First-principles data

In the lab, ZrO2 (phase not stated) shows an electron affinity of 2.5 eV. HSE06@PBE predicts that a (110) slab of anatase-type ZrO₂ (space group I4₁/amd) (thickness t = 7.1 Å) has a CBM depth below vacuum of 1.90 eV.
When HfO2 (phase not stated) is measured, the electron affinity is 2.5 eV. r²SCAN+SOC predicts that a (001) slab of monoclinic HfO₂ (space group P2₁/c) (thickness t = 13.2 Å) has a CBM depth below vacuum of 3.13 eV.
HSEsol predicts that a (100) slab of HfSiSe (space group P4/nmm) (thickness t = 7.2 Å) has a CBM depth below vacuum of 4.62 eV.
DFT (LDA) gives a 2D sheet of GeSe (+0.75% in-plane biaxial strain) a CBM depth below vacuum of 4.57 eV.
DFT-PBEsol gives a neutral S vacancy (VS) in a sheet of WS₂ (supercell of 36 atoms) a CBM depth below vacuum of 4.37 eV.
hybrid DFT (HSE06) predicts that a (110) slab of diamond cubic Si (space group Fd-3m) (H-terminated 7.7 Å slab) has a CBM depth below vacuum of 3.29 eV.
DFT-PBE gives a (11-20) slab of rhombohedral Bi (space group R-3m) (thickness t = 6.9 Å) a CBM depth below vacuum of 4.27 eV.
SCAN predicts that a (10-10) slab of hexagonal ZnLiSb (space group P6₃mc) (thickness t = 11.6 Å) has a CBM depth below vacuum of 4.01 eV.
DFT (r2SCAN) gives a (0001) slab of ilmenite-type TiNiO₃ (thickness t = 13.6 Å) (remark: not the ground state) a CBM depth below vacuum of 6.87 eV.
AM05 predicts that a (110) slab of CrMgO₄ (space group I4₁/amd) (thickness t = 4.7 Å) (remark: doubtful) has a CBM depth below vacuum of 5.32 eV.
HSE06@PBE gives a 2D sheet of Ga₅InSe₄S₂ (remark: doubtful) a CBM depth below vacuum of 3.56 eV.
DFT (LDA) predicts that a sheet of SnPtS4 (space group P2/m) (2 layers) has a CBM depth below vacuum of 5.12 eV.
Measurements on GaP (F-43m) find an electron affinity of 3.7 eV. DFT-PBE gives the (10-10) surface of wurtzite GaP (space group P63mc) (9.9 Å film) a CBM depth below vacuum of 3.79 eV.
DFT-PBEsol gives a (010) slab of HgCd₃Te₄ (space group Cm) (thickness t = 4.6 Å) a CBM depth below vacuum of 3.41 eV.
When NbLiO3 (R3c) is measured, the electron affinity is 1.5 eV. DFT-PBE predicts that a (11-20) slab of ilmenite-type NbLiO₃ (thickness t = 5.2 Å) has a CBM depth below vacuum of 3.36 eV.
BLYP gives a (001) slab of orthorhombic Ta₃N₅ (thickness t = 15.4 Å) a CBM depth below vacuum of 3.28 eV.
DFT-PBE gives the (100) surface of Ga2PAs (space group C2/m) (13.1 Å film) a CBM depth below vacuum of 4.39 eV.
DFT-PBEsol gives a (010) slab of Sr2PbO4-type SnCd₂O₄ (thickness t = 10.0 Å) a CBM depth below vacuum of 5.27 eV.
optB88-vdW gives a (100) slab of Ga₅NP₃As (space group Imm2) (thickness t = 5.6 Å) a CBM depth below vacuum of 5.08 eV.
HSE06@PBE gives a (100) slab of GeSiO₄ (space group Cmmm) (thickness t = 12.1 Å) a CBM depth below vacuum of 4.65 eV.
DFT-PBEsol predicts that a (10-11) slab of AlGaO₃ (space group R-3) (thickness t = 12.1 Å) has a CBM depth below vacuum of 4.40 eV.
DFT (r2SCAN) gives a (010) slab of GaIn₃P₄ (space group Cm) (thickness t = 10.2 Å) a CBM depth below vacuum of 3.77 eV.
DFT-PBEsol predicts that the (001) surface of HfTiO4 (space group C2/m) (14.5 Å film) has a CBM depth below vacuum of 3.93 eV.
HSE06@PBE predicts that a (11-20) slab of CdMgSe₂ (space group R3m) (thickness t = 10.8 Å) has a CBM depth below vacuum of 3.81 eV.